1. Mg transport along the Σ7 symmetric tilt grain boundary of fcc Al (boundary plane (321), tilt axis [-111]): r2SCAN meta-GGA (remark: this method missed its lab check) solute segregation energy from the preferred site in bulk aluminum (negative for binding) -0.39 eV